Simulation summary

r²SCAN+rVV10 gives orthorhombic Pca2_1 Hf0.5Zr0.5O2 with Al and Y on 6.25% and 6.25% of the cation sites and compensating V_O on 3.12% of the O sites (fully relaxed, single Hf14Zr14Al2Y2O62 SQS) a mean net Bader charge of Al of 2.59 e, a mean net Bader charge of Hf of 2.72 e, a mean net Bader charge of Zr of 2.68 e, a mean net Bader charge of Y of 2.24 e and a mean net Bader charge of O of -1.38 e.

r²SCAN+rVV10 predicts that In-doped wurtzite AlN with In on 8.33% of cation sites ((0001) film, -3% epitaxial strain, one Al44In4N48 SQS supercell) has a mean net Bader charge of Al of 2.50 e, a mean net Bader charge of In of 1.55 e and a mean net Bader charge of N of -2.42 e.

r²SCAN+rVV10 predicts that wurtzite AlN ((0001) film at -3% biaxial strain) has a mean net Bader charge of Al of 2.50 e and a mean net Bader charge of N of -2.50 e.

r²SCAN+rVV10 gives t-phase ZrO2 (P42/nmc) with 6.25% Al (cation-site basis) and 1.56% compensating O vacancies (O-site basis) (film constrained in plane to the (111) net of the polar phase, biaxially strained by +2%, own lowest-energy orientation, alloy modeled by one Zr30Al2O63 SQS) (remark: the tetragonal cell is distorted, and is tetragonal only on average) a mean net Bader charge of Al of 2.58 e, a mean net Bader charge of Zr of 2.69 e and a mean net Bader charge of O of -1.36 e.

r²SCAN+rVV10 predicts that sphalerite-structure AlN:(Ca,Hf) with 16.7 at.% Ca and 16.7 at.% Hf relative to all cations (fully relaxed, single Al32Ca8Hf8N48 SQS) has a mean net Bader charge of Al of 2.48 e, a mean net Bader charge of Hf of 2.28 e, a mean net Bader charge of Ca of 1.43 e and a mean net Bader charge of N of -2.27 e.

r²SCAN+rVV10 predicts that AlN:Sc (16.7 cat%), layered hexagonal structure with the layers fixed flat (lattice-matched in plane to wurtzite (0001), biaxially strained by -2%, one SQS supercell (Al40Sc8N48)) has a mean net Bader charge of Al of 2.52 e, a mean net Bader charge of Sc of 1.84 e and a mean net Bader charge of N of -2.41 e.

r²SCAN+rVV10 gives wz-AlN:Ca,Zr with 8.33% Ca and 8.33% Zr as percentages of all cation sites ((0001) film, +1% epitaxial strain, one Al40Ca4Zr4N48 SQS supercell) a mean net Bader charge of Al of 2.49 e, a mean net Bader charge of Ca of 1.44 e, a mean net Bader charge of Zr of 2.30 e and a mean net Bader charge of N of -2.39 e.

r²SCAN+rVV10 predicts that layered hexagonal (held flat) AlN with Y on 8.33% of the cation sites, with the dopants filling whole columns along c (stress-free, Al44Y4N48 cell) has a mean net Bader charge of Al of 2.52 e, a mean net Bader charge of Y of 1.97 e and a mean net Bader charge of N of -2.47 e.

r²SCAN+rVV10 gives wurtzite Al0.75Sc0.25N carrying Be on the cation sublattice at 2.08% site occupancy and O on the anion sublattice at 2.08% site occupancy (fully relaxed, single Al35Sc12BeN47O SQS) a mean net Bader charge of Al of 2.50 e, a mean net Bader charge of Sc of 1.89 e, a mean net Bader charge of Be of 1.73 e, a mean net Bader charge of N of -2.34 e and a mean net Bader charge of O of -1.66 e.

r²SCAN+rVV10 predicts that Sb-doped wurtzite AlN with Sb on 4.17% of cation sites (fully relaxed, single Al46Sb2N48 SQS) has a mean net Bader charge of Al of 2.50 e, a mean net Bader charge of Sb of 1.48 e and a mean net Bader charge of N of -2.46 e.

r²SCAN+rVV10 predicts that wz-AlN:Ca,Hf with 4.17% Ca and 4.17% Hf as percentages of all cation sites (fully relaxed, single Al44Ca2Hf2N48 SQS) has a mean net Bader charge of Al of 2.50 e, a mean net Bader charge of Ca of 1.42 e, a mean net Bader charge of Hf of 2.34 e and a mean net Bader charge of N of -2.45 e.

r²SCAN+rVV10 gives wz-Al0.67Sc0.33N:Mg,Ti with 2.08% Mg and 2.08% Ti as percentages of all cation sites (fully relaxed, single Al30Sc16TiMgN48 SQS) a mean net Bader charge of Al of 2.49 e, a mean net Bader charge of Sc of 1.88 e, a mean net Bader charge of Mg of 1.69 e, a mean net Bader charge of Ti of 2.05 e and a mean net Bader charge of N of -2.26 e.

r²SCAN+rVV10 gives layered hexagonal (held flat) AlN with La on 8.33% of the cation sites, with the dopants filling whole columns along c (stress-free, Al44La4N48 cell) a mean net Bader charge of Al of 2.52 e, a mean net Bader charge of La of 1.79 e and a mean net Bader charge of N of -2.46 e.

r²SCAN+rVV10 predicts that wurtzite AlN with hafnium substituted on 6.25% of cation sites and a compensating cation-vacancy concentration of 2.08% of cation sites ((0001) film, +1% epitaxial strain, one Al44Hf3N48 SQS supercell) has a mean net Bader charge of Al of 2.50 e, a mean net Bader charge of Hf of 2.35 e and a mean net Bader charge of N of -2.44 e.

r²SCAN+rVV10 predicts that Al0.75Sc0.25N:Ga (8.33 cat%), layered hexagonal structure with the layers fixed flat (lattice-matched in plane to wurtzite (0001), biaxially strained by -3%, one SQS supercell (Al32Sc12Ga4N48)) has a mean net Bader charge of Al of 2.52 e, a mean net Bader charge of Ga of 1.69 e, a mean net Bader charge of Sc of 1.84 e and a mean net Bader charge of N of -2.28 e.

r²SCAN+rVV10 gives layered hexagonal (held flat) Al0.75Sc0.25N with Mg on 6.25% of the cation sites and compensating vacancies on 2.08% of the N sites (stress-free, one quasi-random Al33Sc12Mg3N47 cell) a mean net Bader charge of Al of 2.51 e, a mean net Bader charge of Sc of 1.87 e, a mean net Bader charge of Mg of 1.69 e and a mean net Bader charge of N of -2.35 e.

r²SCAN+rVV10 predicts that layered hexagonal (held flat) Al0.75Sc0.25N with La on 8.33% of the cation sites (stress-free, one quasi-random Al32Sc12La4N48 cell) has a mean net Bader charge of Al of 2.50 e, a mean net Bader charge of La of 1.77 e, a mean net Bader charge of Sc of 1.88 e and a mean net Bader charge of N of -2.28 e.

r²SCAN+rVV10 predicts that orthorhombic Pca2_1 ZrO2 with Al and Si on 12.5% and 6.25% of the cation sites and compensating V_O on 3.12% of the O sites (fully relaxed, single Zr26Al4Si2O62 SQS) (remark: the polar phase is strongly distorted) has a mean net Bader charge of Al of 2.60 e, a mean net Bader charge of Zr of 2.68 e, a mean net Bader charge of Si of 3.30 e and a mean net Bader charge of O of -1.40 e.

r²SCAN+rVV10 predicts that wz-Al0.75Sc0.25N:Mg,Hf with 8.33% Mg and 8.33% Hf as percentages of all cation sites (fully relaxed, single Al28Sc12Hf4Mg4N48 SQS) has a mean net Bader charge of Al of 2.49 e, a mean net Bader charge of Hf of 2.32 e, a mean net Bader charge of Sc of 1.89 e, a mean net Bader charge of Mg of 1.70 e and a mean net Bader charge of N of -2.26 e.

r²SCAN+rVV10 gives hexagonal wurtzite Al0.67Sc0.33N with 8.33% anion-site P doping (fully relaxed, single Al32Sc16P4N44 SQS) a mean net Bader charge of Al of 2.48 e, a mean net Bader charge of Sc of 1.87 e, a mean net Bader charge of N of -2.30 e and a mean net Bader charge of P of -2.06 e.

r²SCAN+rVV10 gives wurtzite AlN doped with O (6.25% of anion sites), charge-compensated by cation vacancies (2.08% of cation sites) ((0001)-oriented layer strained +1% along both in-plane axes, Al47N45O3 cell) a mean net Bader charge of Al of 2.50 e, a mean net Bader charge of N of -2.50 e and a mean net Bader charge of O of -1.75 e.

r²SCAN+rVV10 gives wurtzite AlN with Zn on 16.7% of the cation sites and Ti on 16.7% of the cation sites ((0001) film at 0% biaxial strain, one quasi-random Al32Zn8Ti8N48 cell) a mean net Bader charge of Al of 2.50 e, a mean net Bader charge of Zn of 1.11 e, a mean net Bader charge of Ti of 2.04 e and a mean net Bader charge of N of -2.19 e.

r²SCAN+rVV10 predicts that non-polar orthorhombic (Pbcn) HfO2 with Al on 3.12% of the cation sites, Gd on 3.12% of the cation sites and compensating vacancies on 1.56% of the O sites (stress-free, one quasi-random Hf30AlGdO63 cell) has a mean net Bader charge of Al of 2.58 e, a mean net Bader charge of Hf of 2.73 e, a mean net Bader charge of Gd of 2.22 e and a mean net Bader charge of O of -1.38 e.

r²SCAN+rVV10 gives wurtzite Al0.67Sc0.33N with As on 4.17% of the anion sites (stress-free, one quasi-random Al32Sc16N46As2 cell) a mean net Bader charge of Al of 2.48 e, a mean net Bader charge of Sc of 1.87 e, a mean net Bader charge of N of -2.29 e and a mean net Bader charge of As of -2.01 e.

r²SCAN+rVV10 predicts that layered hexagonal AlN alloyed with Mg and Ta (25% and 12.5% of the cation sublattice, respectively), flat layers imposed (lattice-matched in plane to wurtzite (0001), biaxially strained by +2%, one SQS supercell (Al30Mg12Ta6N48)) has a mean net Bader charge of Al of 2.52 e, a mean net Bader charge of Ta of 2.53 e, a mean net Bader charge of Mg of 1.70 e and a mean net Bader charge of N of -2.32 e.

r²SCAN+rVV10 predicts that AlN:Y (16.7 cat%), layered hexagonal structure with the layers fixed flat (lattice-matched in plane to wurtzite (0001), biaxially strained by 0%, one SQS supercell (Al40Y8N48)) has a mean net Bader charge of Al of 2.51 e, a mean net Bader charge of Y of 1.95 e and a mean net Bader charge of N of -2.42 e.

r²SCAN+rVV10 gives zinc blende AlN with Zn on 25% of the cation sites and W on 8.33% of the cation sites (stress-free, one quasi-random Al32Zn12W4N48 cell) a mean net Bader charge of Al of 2.49 e, a mean net Bader charge of Zn of 1.09 e, a mean net Bader charge of W of 2.49 e and a mean net Bader charge of N of -2.14 e.

r²SCAN+rVV10 predicts that layered hexagonal Al0.83Sc0.17N held planar, containing substitutional oxygen on 12.5% of anion sites compensated by vacancies on 4.17% of cation sites (fully relaxed, single Al38Sc8N42O6 SQS) has a mean net Bader charge of Al of 2.52 e, a mean net Bader charge of Sc of 1.90 e, a mean net Bader charge of N of -2.40 e and a mean net Bader charge of O of -1.71 e.

r²SCAN+rVV10 predicts that rock salt AlN with B on 4.17% of the cation sites (stress-free, one quasi-random Al46B2N48 cell) has a mean net Bader charge of Al of 2.54 e, a mean net Bader charge of B of 2.25 e and a mean net Bader charge of N of -2.53 e.

r²SCAN+rVV10 gives wurtzite Al0.75Sc0.25N with Lu on 2.08% of the cation sites (stress-free, one quasi-random Al35Sc12LuN48 cell) a mean net Bader charge of Al of 2.49 e, a mean net Bader charge of Sc of 1.88 e, a mean net Bader charge of Lu of 1.91 e and a mean net Bader charge of N of -2.33 e.

r²SCAN+rVV10 gives wurtzite-type Al0.67Sc0.33N with charge-balanced vacancy concentrations of 4.17% on the cation sublattice and 4.17% on the N sublattice (fully relaxed, single Al30Sc16N46 SQS) a mean net Bader charge of Al of 2.50 e, a mean net Bader charge of Sc of 1.88 e and a mean net Bader charge of N of -2.28 e.

r²SCAN+rVV10 predicts that polar Pca2₁ HfO2 with cation-site fractions of 6.25% Al and 6.25% Ta ((001) film, 0% epitaxial strain, one Hf28Al2Ta2O64 SQS supercell) has a mean net Bader charge of Al of 2.60 e, a mean net Bader charge of Hf of 2.73 e, a mean net Bader charge of Ta of 3.04 e and a mean net Bader charge of O of -1.37 e.